{"formula": "CsCl-type LaTl", "case": "r2SCAN structure", "xc": "PBEsol", "product ρλ of resistivity and mean free path (constant mean free path) [×10⁻¹⁶ Ω m²]": 22.2}
{"formula": "ScNi₂Si₂", "sg": "I4/mmm", "case": "r2SCAN structure", "xc": "HSE06", "product ρλ of resistivity and mean free path (constant mean free path, along a) [×10⁻¹⁶ Ω m²]": 11.8, "product ρλ of resistivity and mean free path (constant mean free path, along c) [×10⁻¹⁶ Ω m²]": 6.25, "product ρλ of resistivity and mean free path (constant mean free path, from the conductivity's mean over directions) [×10⁻¹⁶ Ω m²]": 9.12}
{"formula": "CaHgPb", "sg": "P6₃/mmc", "case": "r2SCAN structure", "xc": "r2SCAN", "product ρλ of resistivity and mean free path (constant mean free path, along a) [×10⁻¹⁶ Ω m²]": 19.6, "product ρλ of resistivity and mean free path (constant mean free path, along c) [×10⁻¹⁶ Ω m²]": 28.5, "product ρλ of resistivity and mean free path (constant mean free path, from the conductivity's mean over directions) [×10⁻¹⁶ Ω m²]": 21.9}
{"formula": "CaBe2Ge2-type SrPt₂As₂", "case": "r2SCAN structure", "xc": "r2SCAN", "product ρλ of resistivity and mean free path (constant mean free path, along a) [×10⁻¹⁶ Ω m²]": 12.0, "product ρλ of resistivity and mean free path (constant mean free path, along c) [×10⁻¹⁶ Ω m²]": 45.1, "product ρλ of resistivity and mean free path (constant mean free path, from the conductivity's mean over directions) [×10⁻¹⁶ Ω m²]": 15.9}
{"formula": "SrHg₂", "sg": "P6/mmm", "case": "r2SCAN structure", "xc": "HSE06", "remark": "the lattice has imaginary phonons at 295 K in one or more functionals", "product ρλ of resistivity and mean free path (constant mean free path, along a) [×10⁻¹⁶ Ω m²]": 16.7, "product ρλ of resistivity and mean free path (constant mean free path, along c) [×10⁻¹⁶ Ω m²]": 17.0, "product ρλ of resistivity and mean free path (constant mean free path, from the conductivity's mean over directions) [×10⁻¹⁶ Ω m²]": 16.8}
{"formula": "PdBi", "sg": "P6₃/mmc", "xc": "PBEsol", "remark": "not checked against measurements", "product ρλ of resistivity and mean free path (constant mean free path, along a) [×10⁻¹⁶ Ω m²]": 9.27, "product ρλ of resistivity and mean free path (constant mean free path, along c) [×10⁻¹⁶ Ω m²]": 11.1, "product ρλ of resistivity and mean free path (constant mean free path, averaged over directions) [×10⁻¹⁶ Ω m²]": 9.81}
{"formula": "211 MAX phase Nb₂AlC", "xc": "HSE06", "remark": "not checked against measurements", "product ρλ of resistivity and mean free path (constant mean free path, along a) [×10⁻¹⁶ Ω m²]": 9.96, "product ρλ of resistivity and mean free path (constant mean free path, along c) [×10⁻¹⁶ Ω m²]": 43.0, "product ρλ of resistivity and mean free path (constant mean free path, averaged over directions) [×10⁻¹⁶ Ω m²]": 13.4}
{"formula": "CaCu2Si2", "sg": "I4/mmm", "xc": "r²SCAN + SOC", "remark": "not checked against measurements", "product ρλ of resistivity and mean free path (constant mean free path, along a) [×10⁻¹⁶ Ω m²]": 14.0, "product ρλ of resistivity and mean free path (constant mean free path, along c) [×10⁻¹⁶ Ω m²]": 9.87, "product ρλ of resistivity and mean free path (constant mean free path, averaged over directions) [×10⁻¹⁶ Ω m²]": 12.3}
{"formula": "Ru₃Al₂B₂", "sg": "Cmmm", "case": "r2SCAN structure, axes c < a < b", "xc": "PBEsol", "product ρλ of resistivity and mean free path (constant mean free path, along a) [×10⁻¹⁶ Ω m²]": 13.1, "product ρλ of resistivity and mean free path (constant mean free path, along b) [×10⁻¹⁶ Ω m²]": 20.8, "product ρλ of resistivity and mean free path (constant mean free path, along c) [×10⁻¹⁶ Ω m²]": 11.8, "product ρλ of resistivity and mean free path (constant mean free path, from the conductivity's mean over directions) [×10⁻¹⁶ Ω m²]": 14.4}
{"formula": "NaCl-type indium monotelluride", "case": "r2SCAN structure", "xc": "HSE06", "remark": "without dispersion, so weakly bound layers or chains may lie too far apart", "product ρλ of resistivity and mean free path (constant mean free path) [×10⁻¹⁶ Ω m²]": 12.2}
{"formula": "Y5Ni2Bi", "sg": "I4/mcm", "case": "r2SCAN structure", "xc": "HSE06", "product ρλ of resistivity and mean free path (constant mean free path, along a) [×10⁻¹⁶ Ω m²]": 32.0, "product ρλ of resistivity and mean free path (constant mean free path, along c) [×10⁻¹⁶ Ω m²]": 32.7, "product ρλ of resistivity and mean free path (constant mean free path, from the conductivity's mean over directions) [×10⁻¹⁶ Ω m²]": 32.3}
{"formula": "CaPtAs", "sg": "I4₁md", "case": "r2SCAN structure", "xc": "HSE06", "product ρλ of resistivity and mean free path (constant mean free path, along a) [×10⁻¹⁶ Ω m²]": 18.9, "product ρλ of resistivity and mean free path (constant mean free path, along c) [×10⁻¹⁶ Ω m²]": 50.8, "product ρλ of resistivity and mean free path (constant mean free path, from the conductivity's mean over directions) [×10⁻¹⁶ Ω m²]": 23.9}
{"formula": "marcasite-type cobalt diarsenide", "case": "r2SCAN structure, axes c < a < b", "xc": "r2SCAN", "product ρλ of resistivity and mean free path (constant mean free path, along a) [×10⁻¹⁶ Ω m²]": 47.1, "product ρλ of resistivity and mean free path (constant mean free path, along b) [×10⁻¹⁶ Ω m²]": 47.6, "product ρλ of resistivity and mean free path (constant mean free path, along c) [×10⁻¹⁶ Ω m²]": 11.4, "product ρλ of resistivity and mean free path (constant mean free path, from the conductivity's mean over directions) [×10⁻¹⁶ Ω m²]": 23.1}
{"formula": "Ba₅Al₅Pb", "sg": "P6̄m2", "case": "r2SCAN structure", "xc": "HSE06", "product ρλ of resistivity and mean free path (constant mean free path, along a) [×10⁻¹⁶ Ω m²]": 45.9, "product ρλ of resistivity and mean free path (constant mean free path, along c) [×10⁻¹⁶ Ω m²]": 56.5, "product ρλ of resistivity and mean free path (constant mean free path, from the conductivity's mean over directions) [×10⁻¹⁶ Ω m²]": 49.0}
{"formula": "FeB-type YPt", "sg": "Pnma", "case": "r2SCAN structure, axes b < c < a", "xc": "PBEsol", "product ρλ of resistivity and mean free path (constant mean free path, along a) [×10⁻¹⁶ Ω m²]": 14.7, "product ρλ of resistivity and mean free path (constant mean free path, along b) [×10⁻¹⁶ Ω m²]": 13.1, "product ρλ of resistivity and mean free path (constant mean free path, along c) [×10⁻¹⁶ Ω m²]": 23.8, "product ρλ of resistivity and mean free path (constant mean free path, from the conductivity's mean over directions) [×10⁻¹⁶ Ω m²]": 16.1}
{"formula": "ditantalum boride", "sg": "I4/mcm", "case": "r2SCAN structure", "xc": "LAK", "remark": "the lattice has imaginary phonons at 295 K in one or more functionals", "product ρλ of resistivity and mean free path (constant mean free path, along a) [×10⁻¹⁶ Ω m²]": 18.9, "product ρλ of resistivity and mean free path (constant mean free path, along c) [×10⁻¹⁶ Ω m²]": 7.31, "product ρλ of resistivity and mean free path (constant mean free path, from the conductivity's mean over directions) [×10⁻¹⁶ Ω m²]": 12.4}
{"formula": "CaAuGa", "sg": "Pnma", "case": "r2SCAN structure, axes b < a < c", "xc": "r2SCAN", "product ρλ of resistivity and mean free path (constant mean free path, along a) [×10⁻¹⁶ Ω m²]": 28.8, "product ρλ of resistivity and mean free path (constant mean free path, along b) [×10⁻¹⁶ Ω m²]": 16.3, "product ρλ of resistivity and mean free path (constant mean free path, along c) [×10⁻¹⁶ Ω m²]": 15.6, "product ρλ of resistivity and mean free path (constant mean free path, from the conductivity's mean over directions) [×10⁻¹⁶ Ω m²]": 18.7}
{"formula": "CaRh2B2", "sg": "Fddd", "case": "r2SCAN structure, axes a < b < c", "xc": "HSE06", "product ρλ of resistivity and mean free path (constant mean free path, along a) [×10⁻¹⁶ Ω m²]": 41.7, "product ρλ of resistivity and mean free path (constant mean free path, along b) [×10⁻¹⁶ Ω m²]": 38.2, "product ρλ of resistivity and mean free path (constant mean free path, along c) [×10⁻¹⁶ Ω m²]": 83.5, "product ρλ of resistivity and mean free path (constant mean free path, from the conductivity's mean over directions) [×10⁻¹⁶ Ω m²]": 48.3}
{"formula": "L12 ScGa3", "sg": "Pm-3m", "xc": "r²SCAN + SOC", "remark": "not checked against measurements", "product ρλ of resistivity and mean free path (constant mean free path) [×10⁻¹⁶ Ω m²]": 9.25}
{"formula": "Ba₃Ge₂N₂", "sg": "P2₁/m", "case": "r2SCAN structure, axes b < a < c", "xc": "PBEsol", "remark": "without dispersion, so weakly bound layers or chains may lie too far apart", "product ρλ of resistivity and mean free path (constant mean free path, from the conductivity's mean over directions) [×10⁻¹⁶ Ω m²]": 56.6}
{"formula": "LiCaSi₂", "sg": "Pnma", "case": "r2SCAN structure, axes b < a < c", "xc": "LAK", "product ρλ of resistivity and mean free path (constant mean free path, along a) [×10⁻¹⁶ Ω m²]": 39.1, "product ρλ of resistivity and mean free path (constant mean free path, along b) [×10⁻¹⁶ Ω m²]": 16.1, "product ρλ of resistivity and mean free path (constant mean free path, along c) [×10⁻¹⁶ Ω m²]": 48.9, "product ρλ of resistivity and mean free path (constant mean free path, from the conductivity's mean over directions) [×10⁻¹⁶ Ω m²]": 27.8}
{"formula": "indium", "sg": "I4/mmm", "xc": "RPBE", "remark": "not checked against measurements", "product ρλ of resistivity and mean free path (constant mean free path, along a) [×10⁻¹⁶ Ω m²]": 8.04, "product ρλ of resistivity and mean free path (constant mean free path, along c) [×10⁻¹⁶ Ω m²]": 7.98, "product ρλ of resistivity and mean free path (constant mean free path, averaged over directions) [×10⁻¹⁶ Ω m²]": 8.02}
{"formula": "Ir₂ZnB₂", "sg": "I4/mmm", "case": "r2SCAN structure", "xc": "LAK", "product ρλ of resistivity and mean free path (constant mean free path, along a) [×10⁻¹⁶ Ω m²]": 28.6, "product ρλ of resistivity and mean free path (constant mean free path, along c) [×10⁻¹⁶ Ω m²]": 152, "product ρλ of resistivity and mean free path (constant mean free path, from the conductivity's mean over directions) [×10⁻¹⁶ Ω m²]": 39.3}
{"formula": "LaRh₂P₂", "sg": "P4/nmm", "case": "r2SCAN structure", "xc": "HSE06", "product ρλ of resistivity and mean free path (constant mean free path, along a) [×10⁻¹⁶ Ω m²]": 15.4, "product ρλ of resistivity and mean free path (constant mean free path, along c) [×10⁻¹⁶ Ω m²]": 46.1, "product ρλ of resistivity and mean free path (constant mean free path, from the conductivity's mean over directions) [×10⁻¹⁶ Ω m²]": 19.8}
{"formula": "Zr₄NiP", "sg": "P4/mcc", "case": "r2SCAN structure", "xc": "HSE06", "product ρλ of resistivity and mean free path (constant mean free path, along a) [×10⁻¹⁶ Ω m²]": 22.4, "product ρλ of resistivity and mean free path (constant mean free path, along c) [×10⁻¹⁶ Ω m²]": 15.3, "product ρλ of resistivity and mean free path (constant mean free path, from the conductivity's mean over directions) [×10⁻¹⁶ Ω m²]": 19.4}
{"formula": "anti-Th3P4-type La₄Sb₃", "case": "r2SCAN structure", "xc": "HSE06", "remark": "without dispersion, so weakly bound layers or chains may lie too far apart", "product ρλ of resistivity and mean free path (constant mean free path) [×10⁻¹⁶ Ω m²]": 25.4}
{"formula": "Li₂RhGa", "sg": "F4̄3m", "case": "r2SCAN structure", "xc": "HSE06", "product ρλ of resistivity and mean free path (constant mean free path) [×10⁻¹⁶ Ω m²]": 9.48}
{"formula": "TaNiTe₂", "sg": "Pmna", "case": "r2SCAN structure, axes c < b < a", "xc": "r2SCAN", "remark": "without dispersion, so weakly bound layers or chains may lie too far apart", "product ρλ of resistivity and mean free path (constant mean free path, along a) [×10⁻¹⁶ Ω m²]": 78.7, "product ρλ of resistivity and mean free path (constant mean free path, along b) [×10⁻¹⁶ Ω m²]": 109, "product ρλ of resistivity and mean free path (constant mean free path, along c) [×10⁻¹⁶ Ω m²]": 17.4, "product ρλ of resistivity and mean free path (constant mean free path, from the conductivity's mean over directions) [×10⁻¹⁶ Ω m²]": 37.8}
{"formula": "Ni5Al3", "sg": "Cmmm", "case": "with the a axis shorter than b", "xc": "r²SCAN + SOC", "remark": "not checked against measurements", "product ρλ of resistivity and mean free path (constant mean free path, along a) [×10⁻¹⁶ Ω m²]": 10.7, "product ρλ of resistivity and mean free path (constant mean free path, along b) [×10⁻¹⁶ Ω m²]": 18.4, "product ρλ of resistivity and mean free path (constant mean free path, along c) [×10⁻¹⁶ Ω m²]": 11.0, "product ρλ of resistivity and mean free path (constant mean free path, averaged over directions) [×10⁻¹⁶ Ω m²]": 12.6}
{"formula": "delta-Pd2Al3", "sg": "P-3m1", "case": "r2SCAN structure", "xc": "r2SCAN", "product ρλ of resistivity and mean free path (constant mean free path, along a) [×10⁻¹⁶ Ω m²]": 12.9, "product ρλ of resistivity and mean free path (constant mean free path, along c) [×10⁻¹⁶ Ω m²]": 19.6, "product ρλ of resistivity and mean free path (constant mean free path, from the conductivity's mean over directions) [×10⁻¹⁶ Ω m²]": 14.6}
{"formula": "Al₃Ir", "sg": "P6₃/mmc", "xc": "LAK", "remark": "not checked against measurements; the lattice has imaginary phonons at 295 K in one or more functionals", "product ρλ of resistivity and mean free path (constant mean free path, along a) [×10⁻¹⁶ Ω m²]": 34.6, "product ρλ of resistivity and mean free path (constant mean free path, along c) [×10⁻¹⁶ Ω m²]": 19.7, "product ρλ of resistivity and mean free path (constant mean free path, averaged over directions) [×10⁻¹⁶ Ω m²]": 27.7}
{"formula": "nickel monosilicide", "sg": "Pmmn", "case": "with the a axis shorter than b", "xc": "r2SCAN", "remark": "not checked against measurements", "product ρλ of resistivity and mean free path (constant mean free path, along a) [×10⁻¹⁶ Ω m²]": 14.4, "product ρλ of resistivity and mean free path (constant mean free path, along b) [×10⁻¹⁶ Ω m²]": 16.0, "product ρλ of resistivity and mean free path (constant mean free path, along c) [×10⁻¹⁶ Ω m²]": 11.1, "product ρλ of resistivity and mean free path (constant mean free path, averaged over directions) [×10⁻¹⁶ Ω m²]": 13.5}